Task: estimate the DFT (r2SCAN) result for PtMo₃Nb₄ [Pmmm, no. 47].
Answer: lowest optical phonon at the zone centre (negative if imaginary) 89.45 cm⁻¹

Q: What does B3LYP+SOC give for RbAlPH [P63mc] (+1.5% biaxial strain in the (0001) plane)?
A: The lowest optical phonon at the zone centre (negative if imaginary) is 57.37 cm⁻¹.